Computed values

La3CuO6 (P2/m, monoclinic) | r2SCAN meta-GGA | electron band mass: 2.20 m_e
Cs2Li2PaSe4 (C2/m, monoclinic) | r2SCAN+rVV10 | electron band mass: 7.60 m_e
RbKAgP (P2_1/m, monoclinic) | r2SCAN+rVV10 | electron band mass: 0.40 m_e
Ca2ZnO3 (Immm) | r2SCAN meta-GGA | electron band mass: 0.39 m_e
CoIn2IO8 (Cmmm, orthorhombic) | r2SCAN meta-GGA | electron band mass: 42.00 m_e
Sr2CaWN4 (Pmn2_1, orthorhombic) | r2SCAN meta-GGA | electron band mass: 1.40 m_e
RbHgFe2Cl8 (C2/m, monoclinic) | r2SCAN+U+rVV10 | electron band mass: 0.72 m_e
Li2LaInO4 (I-42m) | r2SCAN meta-GGA | electron band mass: 0.54 m_e